First-principles data

bare, unpassivated NiSi(010) (space group No. 62, Pnma setting, b shortest), surface Ni atom (bonded to 4 Si, and to O of the adsorbate; 0.1 Å above the adsorbate-free surface's top heavy atom) beside intact adsorbed CF3COOH, coverage 0.89 × 10¹⁴ cm⁻² by r²SCAN ΔSCF on r²SCAN+rVV10 geometries (remark: its lab check passed, but had no case like this; the thin slab distorts; the surface is metastable, as it has a lower form; at best metastable, as a reacted form is lower) -> Ni 2p3/2 binding energy shift relative to the substrate peak -0.96 eV, initial-state Ni 2p3/2 chemical shift referenced to the substrate signal -0.93 eV, Ni 2p3/2 final-state shift vs. the substrate line -0.03 eV